Calculated properties

BaCrS2 (P4/nmm), barium-site cesium, on 1 of 8 sublattice sites / PBEsol (remark: doubtful: it includes the strain energy of another functional's geometry) / energy of substitution: 2.04 eV
Mg2NbRh4In (P4/mmm), Ga substituting for In, 1 in 4 / r2SCAN+SOC (remark: doubtful: it includes the strain energy of another functional's geometry) / energy of substitution: -0.33 eV
Rb3OI (Pm-3m), iodine-site bromine, on 1 of 7 sublattice sites / HSE06 (remark: doubtful: it includes the strain energy of another functional's geometry) / energy of substitution: -0.31 eV
InSiTe3 (P-31m), tellurium-site molybdenum, on 1 of 18 sublattice sites / vdW-DF (remark: doubtful: it includes the strain energy of another functional's geometry) / energy of substitution: 3.31 eV
Sn4PtS8Se2 (P3m1), As substituting for Se (next to 3 Pt), 1 in 6 / PET-MAD-S 1.6+D3(BJ) (machine-learned potential) / energy of substitution: 0.52 eV
Sc3GaAl2N6 (P3m1), nitrogen-site oxygen (site 6 of 6), on 1 of 18 sublattice sites / BEEF-vdW (remark: doubtful: it includes the strain energy of another functional's geometry) / energy of substitution: -1.17 eV
La2Zr2GeO9 (C2/m), S substituting for O (site 7 of 7), 1 in 18 / SevenNet-0 (machine-learned potential) / energy of substitution: 2.71 eV
Ti3WZn2 (P4/mmm), zinc-site gallium, on 1 of 8 sublattice sites / vdW-DF2 (remark: doubtful: it includes the strain energy of another functional's geometry) / energy of substitution: -0.24 eV